{"compound": "CsRu(NH3)6(ClO4)2Cl2", "space_group": "R-3", "method": "r²SCAN+rVV10", "pressure derivative of the band gap [meV/GPa]": -13.1, "computed bandgap volume deformation potential αV [eV]": 0.28, "computed rate of change of the minimum vertical gap with the natural logarithm of volume [eV]": 0.28, "incompressibility K [GPa]": 21.3}
{"compound": "cesium rubidium bismuth arsenide Cs4Rb2BiAs", "space_group": "P-6m2", "method": "r²SCAN+rVV10", "volume per atom [A^3/atom]": 49.5}
{"compound": "C12H16N2O6S2", "space_group": "P2_1/c", "method": "HSE", "computed band gap [eV]": 3.80}
{"compound": "ZnGa2Te2S2", "space_group": "P1", "method": "r²SCAN+rVV10 shifted to the HSE06 gap", "refractive index in the long-wavelength limit": 2.71, "optical permittivity ε_opt": 7.33, "index of refraction at 589 nm": 2.98, "birefringence in the long-wavelength limit": 0.143, "refractive-index anisotropy at 589 nm": 0.254, "direct absorption onset at α = 1 μm⁻¹ [eV]": 2.52}